[r2SCAN] TlVO2(TeO3) in Cc: magnetic moment = 0.00 μB/atom
[r2SCAN] TcP in #187: magnetic moment = 0.00 μB/atom
[r²SCAN+U+rVV10] MnBr3 in #146: magnetic moment = 1.00 μB/atom
[r2SCAN] LiPdSn4 in #140: magnetic moment = 0.00 μB/atom